Simulation summary

clean Cu(111) vs. amorphous SiO2 with 4.1 OH/nm², initial uptake of HfI4 after the inhibitor pyridine (100 Pa; a layer with a one-molecule gap in each cell wherever it stays), precursor pressure of 10 Pa by transition-state theory on r2SCAN+rVV10 (no better than guessing on published processes) (remark: this method missed its lab check on sticking probabilities; first steps on ideal surfaces, not a film's selectivity; one patch of a glass that a learned potential made; the reference surface relaxed to a lower form; the slab has a lower form; this approach missed its lab check on selectivity; uptake on Cu(111) may be too low) => log10 of the ratio of the uptake rate on Cu(111) to that on SiO2 at 150 °C 0.0, log10 of the ratio of the uptake rate on Cu(111) to that on SiO2 at 350 °C 0.0